## monoclinic HfO<sub>2</sub> (#14), nitrogen at the oxygen position paired with nitrogen at the oxygen position (N<sub>O</sub>–N<sub>O</sub>), charge +1, spin 1/2, on the O site with 3 Hf at a mean 2.08 Å and the O site with 3 Hf at a mean 2.08 Å, about C1 symmetry, nucleus: Hf with 6 O at 2.04 to 2.26 Å and 1 N at 2.19 Å, 3.04 Å from the atom with the most spin
HSE06 results
remark: the isotropic part lacks core polarization
¹⁷⁷Hf Fermi contact hyperfine interaction: 81.9 MHz
axial hyperfine constant b of hafnium-177 with A∥ = a + 2b: 6.31 MHz